Computed values

When orthorhombic SrNi5P2 (Immm) is calculated with r2SCAN meta-GGA, the average volume per atom is 13.6 Å3/atom.

We ran r2SCAN meta-GGA on orthorhombic CdAsP(010) surface (Pna21) (remark: may be polar) and found that its surface energy σ is 0.64 J m⁻².